r2SCAN meta-GGA gives Bi substituting for Pt in a sheet of HfSnPtS6 (1 in 4) a work function of 6.50 eV.

DFT (PBEsol) predicts that a thin (110)-oriented layer of RhMnTiHf (~9 Å thick, outermost Mn replaced by Co) has a density of states within about 0.2 eV of the Fermi level of 0.460 states/eV per atom.

GAM gives the neutral yttrium vacancy (VY) (next to 5 Au and 2 Pt) in orthorhombic Au3PtY4 (No. 25) (32-atom cell, μ_i = μ_i(pure element)) (remark: doubtful: it includes the strain energy of another functional's geometry) a formation energy of 2.12 eV.

DFT (PBEsol) predicts that the neutral carbon vacancy (VC) (site 1 of 4) in orthorhombic SnSi5C6 (No. 25) (72-site supercell) (remark: doubtful) has a net spin moment of the cell of 0.166 μB and a largest spin moment on one atom of 0.008 μB.